Calculated properties

Ag at the Σ17 (410)[001] symmetric tilt grain boundary in fcc Cu, substituting for Cu, 1.26 solute atoms per nm²; PBEsol + Landauer transport (remark: the same calculation in r2SCAN missed its lab check on pure metals' clean boundaries; may not be converged); change in specific resistance relative to the clean grain boundary 0.009 fΩ m²; RA 0.137 fΩ m²; mean probability of electron backscattering at the interface 13.5 %; areal Landauer conductance 0.9852 ×10¹⁵ S/m²
H at the asymmetric 52.2° grain boundary (3 -4 0)/(2 -11 10) (Σ75) in bcc Mo, lowest arrangement found, 1.34 solute atoms per nm²; r2SCAN + Landauer transport (remark: this method missed its lab check on pure metals' clean boundaries); change in specific resistance relative to the clean grain boundary 0.012 fΩ m²; RA 0.957 fΩ m²; ⟨R⟩ for electrons impinging from the (3 -4 0) grain 53.3 %; ⟨R⟩ for electrons impinging from the (2 -11 10) grain 52.6 %; areal Landauer conductance 0.5538 ×10¹⁵ S/m²
P solute at the (10-12)[1-210] STGB in hcp Ru, substituting for Ru, 5.84 solute atoms per nm²; r2SCAN + Landauer transport (remark: this method missed its lab check on pure metals' clean boundaries; may not be converged); change in specific resistance relative to the clean grain boundary -0.075 fΩ m²; RA 0.470 fΩ m²; mean probability of electron backscattering at the interface 45.0 %; areal Landauer conductance 0.9582 ×10¹⁵ S/m²